First-principles data

diamond cubic silicon (space group Fd-3m, cubic), defect pair of a substitutional Al impurity and the O interstitial, charge -1, C1 but nearly Cs symmetry, atom: the defect's Al, with 1 O and 3 Si as neighbours by r2SCAN meta-GGA → highest local vibrational mode (LVM) frequency with only this atom allowed to move 526 cm⁻¹, Einstein wavenumber along the intermediate principal axis (all other atoms fixed) 356 cm⁻¹, Einstein-oscillator wavenumber ν̃_E for one atom vibrating along its axis of smallest force constant in an otherwise rigid lattice 354 cm⁻¹
4H-silicon carbide, defect pair of antisite C on the Si sublattice and the H interstitial, 4H polytype, charge 0, Cs symmetry, atom: the defect's C, with 3 C and 1 H as neighbours by r2SCAN meta-GGA → highest local vibrational mode (LVM) frequency with only this atom allowed to move 773 cm⁻¹, Einstein wavenumber along the intermediate principal axis (all other atoms fixed) 768 cm⁻¹, Einstein-oscillator wavenumber ν̃_E for one atom vibrating along its axis of smallest force constant in an otherwise rigid lattice 507 cm⁻¹